First-principles data

compound, symmetry, system, functional, remark, result
RhPt₅In₂, Pbam, -, GGA-PBEsol, -, density of states within about 0.4 eV of the Fermi energy 0.777 states/eV per atom
AgInSeTe, R3m, -, r²SCAN, -, density of states within about 0.4 eV of the Fermi energy 0.252 states/eV per atom
Zr₅ZnSn₃, P6₃/mcm, "substitutional Hg on the Zn site, 1 in 4", r2SCAN+SOC, -, density of states within about 0.4 eV of the Fermi energy 0.691 states/eV per atom
HfTi₃Al₂, P3̄m1, -, r2SCAN+SOC, -, density of states within about 0.4 eV of the Fermi energy 0.925 states/eV per atom
MgRuRhSi, F4̄3m, "substitutional Sn on the Si site, 1 in 8", HSE, -, density of states within about 0.4 eV of the Fermi energy 0.228 states/eV per atom
SrRh₆SbAs₃, P6̄m2, "neutral native Sr interstitial, 33-atom cell", HSE, -, density of states within about 0.4 eV of the Fermi energy 0.352 states/eV per atom
InGa₃N₂As₂, Pm, "substitutional Sn on the As site (next to 3 Ga and 1 In), 1 in 8", GGA-PBEsol, -, density of states within about 0.4 eV of the Fermi energy 0.141 states/eV per atom
fluorite-type PtAl2, Fm-3m, "Pd substituting for Al, 1 in 16", GGA-PBEsol, -, density of states within about 0.4 eV of the Fermi energy 0.400 states/eV per atom
RuRhAl₁₂, Amm2, "neutral B interstitial defect, 28-atom cell", WC, -, density of states within about 0.4 eV of the Fermi energy 0.319 states/eV per atom
D019 WIr₃, P6₃/mmc, -, HISS, -, density of states within about 0.4 eV of the Fermi energy 0.412 states/eV per atom
LaRuIrP₂, P4/nmm, -, HSE, -, density of states within about 0.4 eV of the Fermi energy 0.262 states/eV per atom
Nb₂Pd₉Bi, P4/mmm, "neutral Pd monovacancy (site 1 of 4), 24-atom cell", r²SCAN, -, density of states within about 0.4 eV of the Fermi energy 0.619 states/eV per atom
Ca₃Ir₂Ga, R3̄c, "substitutional Si on the Ga site, 1 in 4", MS1, -, density of states within about 0.4 eV of the Fermi energy 0.503 states/eV per atom
La₄RuCu₃, Pmm2, -, GGA-PBEsol, -, density of states within about 0.4 eV of the Fermi energy 0.877 states/eV per atom; G_H 14.75 GPa; Hill Young's modulus E_H 40.78 GPa; polycrystalline Poisson's ratio ν (Hill average) 0.383; v_L (polycrystal) 3.214 km/s; transverse elastic wave velocity in the polycrystal 1.402 km/s
Sc2RuAl3, P63/mmc, -, mBEEF, -, density of states within about 0.4 eV of the Fermi energy 0.568 states/eV per atom
HfZr₃N₄, P6̄m2, -, BEEF-vdW, -, density of states within about 0.4 eV of the Fermi energy 0.280 states/eV per atom
SrYZn₂Ga₂, C2/m, "substitutional Ta on the Sr site, 1 in 4", GGA-PBEsol, -, density of states within about 0.4 eV of the Fermi energy 0.367 states/eV per atom
Fe₈Co₇Ni, I4/mmm, -, GGA-PBEsol, -, density of states within about 0.4 eV of the Fermi energy 0.931 states/eV per atom; spin polarization ratio near the Fermi energy -65.93 %; highest spin moment of any atom 2.734 Bohr magnetons
TaSn₃SSe₇, Pm, -, HSE06+D3(BJ), -, density of states within about 0.4 eV of the Fermi energy 0.133 states/eV per atom
Ca2AgIn8, P4/mmm, -, HISS, -, density of states within about 0.4 eV of the Fermi energy 0.354 states/eV per atom
Hf₂Co₆B, P4/mmm, -, HSE, -, density of states within about 0.4 eV of the Fermi energy 0.195 states/eV per atom; spin polarization ratio near the Fermi energy -22.79 %; highest spin moment of any atom 1.445 Bohr magnetons
FePdNi₆, P6̄m2, -, LDA, -, density of states within about 0.4 eV of the Fermi energy 1.316 states/eV per atom; spin polarization ratio near the Fermi energy -54.84 %; highest spin moment of any atom 2.765 Bohr magnetons
ZrFe₆P₄, P6̄m2, "neutral P monovacancy (6-fold site), 33-atom cell", MS0, doubtful, density of states within about 0.4 eV of the Fermi energy 0.379 states/eV per atom; spin polarization ratio near the Fermi energy 4.05 %; net spin magnetic moment per cell 6.628 Bohr magnetons; highest spin moment of any atom 1.347 Bohr magnetons
D03-ordered triiron aluminide, -, "substitutional Ga on the Fe site (next to 8 Fe), 8.33% Ga", HSE12s, -, density of states within about 0.4 eV of the Fermi energy 0.423 states/eV per atom; spin polarization ratio near the Fermi energy -64.06 %; net spin magnetic moment per cell 29.89 Bohr magnetons; highest spin moment of any atom 3.133 Bohr magnetons
Y₃AlC₃, Pmma, "substitutional Sn on the Al site, 1 in 4", r2SCAN+SOC, -, density of states within about 0.4 eV of the Fermi energy 0.288 states/eV per atom
Fe₃Pd₄Ni, C2/m, "substitutional Al on the Fe site (next to 4 Fe and 8 Pd), 1 in 12", GGA-PBEsol, -, density of states within about 0.4 eV of the Fermi energy 0.856 states/eV per atom; spin polarization ratio near the Fermi energy -57.71 %; net spin magnetic moment per cell 40.45 Bohr magnetons; highest spin moment of any atom 3.182 Bohr magnetons
Ta₁₀Ge₅Si, F222, -, r2SCAN+D3(BJ), -, density of states within about 0.4 eV of the Fermi energy 0.348 states/eV per atom
Y3Pd3Ag2, P63/mcm, "neutral Y-on-Pd antisite, 32-atom cell", HSE, -, density of states within about 0.4 eV of the Fermi energy 0.513 states/eV per atom
La₂Ir₄ZnGe₃, P4̄m2, "neutral La monovacancy, 30-atom cell", HISS, -, density of states within about 0.4 eV of the Fermi energy 0.377 states/eV per atom
CaCu₂Zn₂, I4/mmm, "neutral Zn monovacancy (5-fold site), 30-atom cell", GGA-PBEsol, -, density of states within about 0.4 eV of the Fermi energy 0.435 states/eV per atom
Ba₃Ti₄O₉, R3̄m, -, r²SCAN, -, density of states within about 0.4 eV of the Fermi energy 0.327 states/eV per atom; spin polarization ratio near the Fermi energy 60.40 %; highest spin moment of any atom 0.710 Bohr magnetons
CoNi₂Sn₄, R3̄m, "substitutional Al on the Ni site, 25% Al", WC, -, density of states within about 0.4 eV of the Fermi energy 0.558 states/eV per atom